| crystal | space group | system | theory | quadrupole coupling constant C_Q(²⁷Al) [MHz] | net spin within the atom's Voronoi cell [electrons] |
|---|---|---|---|---|---|
| theta-Al2O3 | #12 | Hf replacing Al complexed with Hf replacing Al (Hf_Al–Hf_Al), charge +1, spin 1/2, on the Al site with 6 O at a mean 1.93 Å and the Al site with 6 O at a mean 1.93 Å, about Cs symmetry, nucleus: Al with 6 O at 1.84 to 2.01 Å, 3.01 Å from the atom with the most spin, mean of 2 alike | r2SCAN on HSE06 geometries | -1.68 | 0.002 |